Calculated properties

| Crystal | Case | Method | Remark | Log10 of the rate constant of the reaction from the adsorbed state in s⁻¹ (250 °C) |
|---|---|---|---|---|
| amorphous SiO2 with 4.1 OH per nm² | reaction O-[C4H12NSi]* + HfCp2Me2 → O-Hf(C5H5)2Me* + [C4H12NSi]Me (HfCp2Me2 = bis(cyclopentadienyl)dimethylhafnium) at a full inhibitor layer of bis(dimethylamino)dimethylsilane (bound by SiMe2(NMe2)2 + H* → SiC4H12N* + C2H7N; 2.1 per nm²), less one molecule per cell,, 1.45 nm² cell, gas at 10 Pa | transition-state theory on HSE06-D3(BJ)//r2SCAN+rVV10 | not checked against measurements; a higher saddle may lie on the way; from a constrained structure, not a true saddle; one patch of a glass that a learned potential made; the reference layer relaxed to a lower form; the slab has a lower form; with estimated vibrations | -17.4 |
| a-Si3N4 slab terminated by NH2 (4.3 nm⁻²) and NH (4.3 nm⁻²) | reaction Mo(CO)6 → Mo(CO)5* + CO at a full inhibitor layer of pivalic acid (bound by tBuCOOH + NH2* → C5H9O2* + NH3; 3.4 per nm²), supercell area 1.16 nm², p_gas = 10 Pa | transition-state theory on HSE06-D3(BJ)//r2SCAN+rVV10 | not checked against measurements; from a constrained structure, not a true saddle; its edge-sharing tetrahedra may be unusually reactive; one patch of a glass that a learned potential made; the slab has a lower form; with estimated vibrations | -48.5 |